{"compound": "monoclinic ordered Cd0.5Zn0.5WO4", "space_group": "P2", "system": "+1.6% biaxial strain in the (100) plane", "method": "DFT (PBEsol)", "remark": "doubtful", "hole mass (harmonic mean over directions) [m_e]": 1.089}